Calculated properties

Task: estimate the r²SCAN result for tetragonal PtAlCrO₆ (P4₂nm, No. 102) (T = 600 K).
Answer: cubic anharmonic force as a percentage of the harmonic force at classical thermal displacements 16, percent of heat-carrying phonon scattering due to four-phonon processes 4 and off-diagonal contribution to lattice thermal conductivity in percent 3

Task: estimate the HSE06+SOC result for free holes in monoclinic Ba₂CaMgAl₂F₁₄ (C2/c, No. 15) (remark: The holes are so heavy that they may hop rather than move in bands, which the calculation assumes).
Answer: maximum power factor per unit relaxation time (PF/τ) at 300 K 7.5 ×10¹⁰ W/(m K² s), maximum power factor per unit relaxation time (PF/τ) at 600 K 7.3 ×10¹⁰ W/(m K² s) and maximum power factor per unit relaxation time (PF/τ) at 900 K 6.3 ×10¹⁰ W/(m K² s)